Computed values

We ran RPBE on rescaled rev-vdW-DF2 geometries on F in place of one Si atom 5.4 Å below the Si-terminated C49-TiSi2(021) surface (axes a < c < b) (remark: the same calculation in rev-vdW-DF2 missed its lab check on pure metals; the real surface would probably be partly covered by its own adatoms) and found that its substitution energy (F taken from gaseous HF minus ½ H2, Si returned to solid Si) is 1.97 eV. When the Al-terminated γ-TiAl(110) surface with one topmost-layer Al atom replaced by Cl (indices of the four-atom cell, Cl relaxes off the site) is calculated with RPBE on rescaled rev-vdW-DF2 geometries (remark: the same calculation in rev-vdW-DF2 missed its lab check on pure metals), the substitution energy (Cl taken from gaseous HCl minus ½ H2, Al returned to solid Al) is -0.04 eV and the segregation energy (from the like site 5.5 Å deep, negative if this site is favored) is -2.90 eV. We ran rev-vdW-DF2 on the Si-terminated ZrSi₂(021) slab with Cl substituted at one Si site 0.4 Å below the surface (axes c < a < b) (remark: this method missed its lab check on pure metals) and found that its substitution energy (Cl taken from gaseous HCl minus ½ H2, Si returned to solid Si) is -1.09 eV and its segregation energy (from the like site 5.3 Å deep, negative if this site is favored) is -2.74 eV. We ran rev-vdW-DF2 on the Si-terminated TaSi₂(101̄2) slab with Cu substituted at one Si site 0.4 Å below the surface (remark: this method missed its lab check on pure metals) and found that its substitution energy (Cu taken from solid Cu, Si returned to solid Si) is 1.22 eV and its segregation energy (from the like site 4.2 Å deep, negative if this site is favored) is -0.06 eV. When the Sb_Ni defect 0.3 Å beneath the Ni/Si-terminated (111) surface of NiSi (antimony atom shifts off its nominal site on relaxing, crystal axes b < a < c) is calculated with BEEF-vdW on rescaled rev-vdW-DF2 geometries (remark: the same calculation in rev-vdW-DF2 missed its lab check on pure metals), the substitution energy (Sb taken from gaseous SbH3 minus 3/2 H2, Ni returned to ferromagnetic solid Ni) is -0.89 eV. When Co in place of one Ir atom in the top plane of the stepped Ir(211) surface is calculated with RPBE on rescaled rev-vdW-DF2 geometries (remark: the same calculation in rev-vdW-DF2 missed its lab check on pure metals), the substitution energy (Co taken from ferromagnetic solid Co, Ir returned to solid Ir) is -0.13 eV and the segregation energy (from the like site 4.6 Å deep, negative if this site is favored) is -0.24 eV. We ran RPBE on rescaled rev-vdW-DF2 geometries on Pt substituting for one Ru atom at a depth of 1.3 Å in Al-terminated RuAl(100) (remark: the same calculation in rev-vdW-DF2 missed its lab check on pure metals) and found that its substitution energy (Pt taken from solid Pt, Ru returned to solid Ru) is -0.87 eV and its segregation energy (from the like site 4.3 Å deep, negative if this site is favored) is 0.46 eV. We ran PBEsol on r2SCAN geometries on Mo_W substitutional defect in amorphous W₅₀Si₂₀N₃₀ (average over sites) (remark: not checked against measurements; a learned potential made the glass) and found that its substitution energy (against bulk Mo and bulk W) is -0.28 eV. We ran DFT (r2SCAN) on Al_Ru substitutional defect in amorphous Ru₃₇Ta₃₇N₂₆ (average over sites) (remark: not checked against measurements; a learned potential made the glass; only 2 sites gave a value) and found that its substitution energy (against bulk Al and bulk Ru) is -0.45 eV. We ran BEEF-vdW on rescaled rev-vdW-DF2 geometries on N substituting for one Ti atom at a depth of 3.1 Å in Si/Ti-terminated TiSi(210) (axes b < c < a, N relaxes off the site) (remark: the same calculation in rev-vdW-DF2 missed its lab check on pure metals) and found that its substitution energy (N taken from gaseous NH3 minus 3/2 H2, Ti returned to solid Ti) is 3.43 eV and its segregation energy (from the like site 5.1 Å deep, negative if this site is favored) is -0.65 eV. When Mo on W's site in amorphous WN (mean over sites) is calculated with DFT (r2SCAN) (remark: not checked against measurements; a learned potential made the glass), the substitution energy (against bulk Mo and bulk W) is -0.39 eV. We ran r2SCAN+rVV10 on rescaled rev-vdW-DF2 geometries on Zn-doped Rh(100) (one substitutional dopant, site 1.8 Å below the surface) (remark: the same calculation in rev-vdW-DF2 missed its lab check on pure metals) and found that its substitution energy (Zn taken from solid Zn, Rh returned to solid Rh) is -0.58 eV and its segregation energy (from the like site 3.7 Å deep, negative if this site is favored) is -0.15 eV. We ran RPBE on rescaled rev-vdW-DF2 geometries on Mo substituting for one Cu atom at a depth of 1.0 Å in Al-terminated θ-CuAl₂(001) (remark: the same calculation in rev-vdW-DF2 missed its lab check on pure metals) and found that its substitution energy (Mo taken from solid Mo, Cu returned to solid Cu) is 0.67 eV and its segregation energy (from the like site 3.5 Å deep, negative if this site is favored) is -0.58 eV. When Si in place of one Ti atom 5.1 Å below the Si/Ti-terminated Ti5Si3(0001) surface (Si relaxes off the site) is calculated with BEEF-vdW on rescaled rev-vdW-DF2 geometries (remark: the same calculation in rev-vdW-DF2 missed its lab check on pure metals), the substitution energy (Si taken from solid Si, Ti returned to solid Ti) is 2.34 eV. We ran r2SCAN+rVV10 on rescaled rev-vdW-DF2 geometries on one fluorine atom incorporated on the scandium sublattice in the outermost plane of the scandium-terminated (010) face of ScSi (axes c < a < b, F relaxes off the site) (remark: the same calculation in rev-vdW-DF2 missed its lab check on pure metals; run without spin, though it may be magnetic; metastable, as the impurity lies over 1 eV lower away from the site) and found that its substitution energy (F taken from gaseous HF minus ½ H2, Sc returned to solid Sc) is 2.52 eV and its segregation energy (from the like site 4.8 Å deep, negative if this site is favored) is 0.17 eV. We ran rev-vdW-DF2 on I substituting for one Si atom at a depth of 4.4 Å in Co/Si-terminated CoSi(100) (remark: this method missed its lab check on pure metals; the clean slab may be magnetic) and found that its substitution energy (I taken from gaseous HI minus ½ H2, Si returned to solid Si) is 5.24 eV.